Simulation summary

* Ge2Te3 (R-3m), (11-20) surface, 8.1 Å film: WC D(E) averaged from about 0.2 eV below to about 0.2 eV above EF 0.301 states/eV per atom
* Pt5Ag6 (Cm), Al substituting for Pt (next to 8 Ag and 4 Pt), 1 in 15: DFT-r2SCAN lattice parameter along the a axis 14.69 Å, b 2.787 Å, unit cell dimension c 8.706 Å, average nearest-neighbor distance at the 12-coordinate dopant site 2.828 Å, ΔV_atom/V_atom -0.039 %